Calculated properties

amorphous In-Ga-Zn oxide (In:Ga:Zn = 1:4:1), Ga atom (bonded to 5 O; 2.59 Å from the defect) at interstitial H (charge -1; as a hydroxyl; nearest metals Ga at 2.4 Å, Ga at 2.5 Å, Ga at 2.6 Å, Ga at 3.0 Å and In at 3.1 Å) | LAK on r2SCAN geometries (remark: such values missed their lab check; a learned potential made the glass; metals trap two of the electrons, and in HSE06 such forms are almost never as stable as charge +1) | C_Q(⁷¹Ga): 27.7 MHz
Ga dangling bond (backed by two As and one O) with an added S near the Al2O3/cation-terminated In0.5Ga0.5As(001) interface, 0.4 Å into the In0.5Ga0.5As from interface 1, its upper cation-terminated (001) face against Al2O3 | r²SCAN (remark: one site in one model; the site was built around H, so may be tight; a lower structure may be missing; the passivant also bonds to other atoms; not checked against measurements) | energy released on binding a free S atom, with the defect in charge state +1 both before and after: 3.60 eV | energy released on binding a free S atom, with the defect in charge state 0 both before and after: 3.64 eV | energy released on binding a free S atom, with the defect in charge state -1 both before and after: 4.69 eV | E_b vs. free S atom (E_F = E_V of In0.5Ga0.5As, positive when bound): 3.60 eV | S binding energy relative to the gas-phase atom (positive when bound, E_F midway between the VBM and CBM of In0.5Ga0.5As): 3.60 eV | sulfur binding energy referenced to the isolated atom in the n-type limit (Fermi energy at the CBM of In0.5Ga0.5As, positive if favorable): 3.78 eV
N on O's site near the interface of SiO2 on Si(001), 5.5 Å into the amorphous SiO2 from interface 2, at a site bonded to 2 Si | HISS (remark: one site in one model; shallow levels aren't counted) | thermodynamically stable charge state with the Fermi level at the Si valence band maximum: 0.00 e | equilibrium charge state at E_F = E_C in Si: -1 e
bare Rh(111), ordered monolayer of the alkyne C14H26 (R-C≡CH → RCC* + ½ H2, R = dodecyl) | rev-vdW-DF2 (remark: this kind of calculation missed its lab check) | surface coverage that minimizes the energy per molecule (out of 4.02, 4.6 and 5.36): 4.02 molecules/nm²
gaseous Co(MeCp)(CO), name: carbonyl(methylcyclopentadienyl)cobalt | binary-encounter-Bethe (BEB) theory on G0W0 levels//ωB97X-D3(BJ) (remark: not checked against measurements) | peak electron-impact total ionization cross section (TICS): 21.8 Å² | incident electron energy at maximum ionization cross section: 84 eV
ordered Mg0.5Zn0.5O (Pmc21, no. 26), potassium substituting for zinc, ordered phase of the alloy | DD-RSH-CAM (remark: the host's gap may be too wide; this method missed its lab check) | (+/0) charge transition level above the VBM: 2.01 eV | (+/0) charge transition level below the CBM: 3.72 eV | (0/-) charge transition level above the VBM: 2.53 eV | (0/-) charge transition level below the CBM: 3.20 eV
non-crystalline In–Ga–Zn oxide with [In]:[Ga]:[Zn] = 2:1:2, Ga atom (bonded to 4 O; to 5 O without the defect; 2.21 Å from the defect) at an O vacancy (charge 0; the missing O was bonded to 2 In and 2 Ga; nearest metals In at 1.9 Å, Ga at 2.1 Å, Ga at 2.2 Å, In at 2.4 Å and Zn at 2.9 Å) | LAK on r2SCAN geometries (remark: such values missed their lab check; a learned potential made the glass; it may ionize in a larger cell; the sign means little, as η is near 1) | C_Q(⁷¹Ga): 15.7 MHz
reaction Cu(hfac)(cod)(g) + 11/4 O2(g) → Cu(s) + cod(g) + 5/4 CF4(g) + 15/4 CO2(g) + HF(g), cod: 1,5-cyclooctadiene, hfac: hexafluoroacetylacetonate | ωB97M(2) with measured sublimation enthalpies (remark: the same calculation in ωB97M-V missed its lab check) | reaction enthalpy at 298 K: -12.97 eV
H at the Σ9 (114)[1-10] symmetric tilt grain boundary in bcc W, interstitial, 1.17 solute atoms per nm² | r²SCAN | minimum H-W internuclear distance: 1.97 angstrom | Bader partial charge on the H solute: -0.44 e | increase in normal expansion over the pure, solute-free grain boundary: 0.01 angstrom
Si-O acid hydrolysis step in wet etching of Al silicate with aqueous H3O⁺ (cluster model Si(OH)3-OAl(OH)2(H2O)), extra explicit waters: 3, etchant: 1 M, mechanism: associative | LC-ωPBE-D3(BJ)/SMD//B3LYP-D4 (remark: this method missed its lab check; includes the metal's uptake of water; the metal may hold too few waters; forms with a further bridge, which can be much lower, were left out) | product-complex free energy at 25 °C, referenced to the free reactants: 5.8 kJ/mol
V_O–Cl pair near the orthorhombic HfO2(100)/amorphous SiO2 heterointerface, within orthorhombic-phase HfO2 at a distance of 0.7 Å from interface 1 | r²SCAN (remark: one site in one model; the same calculation in HSE06 missed its lab check) | defect charge transition energy (+1/-1) above the valence band edge of orthorhombic HfO2: 4.69 eV
baddeleyite-type HfO2, Sr_Hf-Nb_Hf complex, charge -2, spin 1/2, about C1 symmetry, nucleus: Nb with 7 O at 1.93 to 2.32 Å, part of the defect and with the most spin | r2SCAN on HSE06 geometries (remark: transition-metal guests' couplings missed their lab check; the orbital term is left out, and may be large; in a test radical the isotropic part was over 25% off the all-electron value) | anisotropic hyperfine constant b of ⁹³Nb (A∥ = a + 2b): -89.7 MHz
gaseous SbCl2(NEt2), name: dichloro(diethylamido)antimony | binary-encounter-Bethe (BEB) theory on Hartree-Fock orbitals with an ωB97M-V threshold (remark: this method missed its lab check) | peak electron-impact total ionization cross section (TICS): 22.7 Å²
bare Ru(0001), band of the antisymmetric C-H stretch of CH3 bonded to C (4 modes per cell) at the reacting site before the step ZnEt* → Zn* + Et* (earlier: ZnEt2 dissociates at its bond to Et), 1.0 nm² cell | rev-vdW-DF2 (remark: not checked against measurements) | out-of-plane IR intensity per cell: 19 km/mol
GaN, Co_Ga center, charge +1, spin 5/2, about C3v symmetry, nucleus: Ga with 4 N at 1.94 to 1.96 Å, 5.2 Å from the atom with the most spin | HSE06 (remark: the isotropic part lacks core polarization) | ⁶⁹Ga A-tensor eigenvalue of least magnitude: -1.58 MHz | gallium-69 hyperfine parameter along the principal axis of second-strongest coupling: -1.61 MHz | ⁶⁹Ga A-tensor eigenvalue of largest magnitude: -1.61 MHz
the gas-phase protolysis MoO2(acac)2 + H2O2 → MoO2(acac)(OOH) + Hacac, Hacac: acetylacetone (enol), acac: acetylacetonate | PBE0-D3(BJ)//ωB97X-D3(BJ) (remark: the same calculation in ωB97M-V missed its lab check on activation energies; the saddle lies below the separated products) | activation enthalpy ΔH‡ at 298 K for the singlet pathway from isolated reactants: -6.6 kJ/mol